{"compound": "TaVGe", "space_group": "P-62m", "system": "Cr atom occupying a vanadium lattice site (Cr_{V}), 1 in 9", "method": "SevenNet-l3i5 (machine-learned potential)", "ΔE_sub [eV]": 0.22}
{"compound": "lanthanum(III) selenide", "space_group": "P2_1/m", "system": "As atom occupying a Se lattice site (As_{Se}) (4-fold site), 1 in 24", "method": "GGA-PBEsol", "ΔE_sub [eV]": 2.39}